Computed values

crystal  system  functional  remark  infrared intensity (per cell, field normal to the surface) [km/mol]
otherwise H-terminated Si(001)-2×1  band of the antisymmetric deformation of GeH3 bonded to Ge (2 modes per cell) at the reacting site before the step GeH3* → GeH* + H2(g) (at the two atoms of one dimer (Ge-GeH3 and Ge-H)), A_cell = 2.4 nm²  r²SCAN+rVV10  not checked against measurements; this method's intensities are noisy on Si and Ge, and weak ones by twofold or more  1.7
α-cristobalite SiO2(101) slab bearing 4.9 single silanols (≡Si-OH) per square nanometer of surface  band of the scissor of CH2 bonded to two C (mixed with the antisymmetric deformation of CH3 bonded to C; one mode per cell) at the reacting site after the step O-H* + Si(nPr)Cl3 → O-Si(nPr)Cl2* + HCl, A_cell = 1.6 nm²  rev-vdW-DF2  not checked against measurements; the product may have lower forms  0.0